DFT results

Within r2SCAN, LiPb2 (I41/amd) is found to have a net spin moment of 0.0 μB/atom.
WMnP2 (P-3m1) was studied in r2SCAN, where its net spin moment equals 0.0 μB/atom.
silver sulfoiodide (R3) was studied in r²SCAN+rVV10, where its net spin moment equals 0.0 μB/atom.
Within r2SCAN, tetragonal CoSe (P4/nmm) is found to have a net spin moment of 0.0 μB/atom.
Within r²SCAN+rVV10, RhSCl (Pmmn) is found to have a net spin moment of 0.0 μB/atom.
Within r²SCAN+rVV10, lithium borofluoride (I41/amd) is found to have a net spin moment of 0.0 μB/atom.
AgGeTeI (Pmn21) was studied in r²SCAN+D4, where its net spin moment equals 0.0 μB/atom.
CsCdSb (P-6m2) was studied in r²SCAN+rVV10, where its net spin moment equals 0.0 μB/atom.
Within r2SCAN, PtIn10 (P4/mmm) is found to have a net spin moment of 0.0 μB/atom.
LiPHF5 (P-1) was studied in r2SCAN, where its net spin moment equals 0.0 μB/atom.
Within r²SCAN+rVV10, Ag5BrF4 (R-3m) is found to have a net spin moment of 0.0 μB/atom.
Within r2SCAN, MgBe4S5 (C2) is found to have a net spin moment of 0.0 μB/atom.
Sc4N3S (C2/m) was studied in r2SCAN, where its net spin moment equals 0.0 μB/atom.
NaAgIn4Pb (P4/mmm) was studied in r2SCAN, where its net spin moment equals 0.0 μB/atom.
NiRhH2 (R-3m) was studied in r2SCAN, where its net spin moment equals 0.0 μB/atom.
Within r²SCAN+rVV10, HfSnTe4 (Cmc21) is found to have a net spin moment of 0.0 μB/atom.
orthorhombic calcium zirconium trioxide was studied in r2SCAN, where its net spin moment equals 0.0 μB/atom.
Within r2SCAN, orthorhombic ruthenium ditelluride is found to have a net spin moment of 0.0 μB/atom.
NiIn2 (I4/mcm) was studied in r2SCAN, where its net spin moment equals 0.0 μB/atom.
Within r2SCAN, Tc2Be (I4/mcm) is found to have a net spin moment of 0.0 μB/atom.
NeIr4P12 (Im-3) was studied in r2SCAN, where its net spin moment equals 0.0 μB/atom.
CdTiS3 (I-42d) was studied in r2SCAN, where its net spin moment equals 0.0 μB/atom.
Cs5KAs2 (P4/mmm) was studied in r²SCAN+rVV10, where its net spin moment equals 0.0 μB/atom.
Lu2InC (P63/mmc) was studied in r2SCAN, where its net spin moment equals 0.0 μB/atom.
RbRu2P2 (I4/mmm) was studied in r²SCAN+rVV10, where its net spin moment equals 0.0 μB/atom.
Within vdW-DF-cx, Tl2ZnSe2S2 (C2) is found to have a net spin moment of 0.0 μB/atom.
RhBeB (Pmn21) was studied in r2SCAN, where its net spin moment equals 0.0 μB/atom.
Within r²SCAN+rVV10, La2Ge2Se (R-3m) is found to have a net spin moment of 0.0 μB/atom.
GeBrCl (Pc) was studied in optB88-vdW, where its net spin moment equals 0.0 μB/atom.
CuZn3 (Pnma) was studied in r2SCAN, where its net spin moment equals 0.0 μB/atom.
Within r2SCAN, schafarzikite-type MnSb2O4 is found to have a net spin moment of 0.0 μB/atom.
Within r²SCAN+rVV10, BaHg2O2 (C2/m) is found to have a net spin moment of 0.0 μB/atom.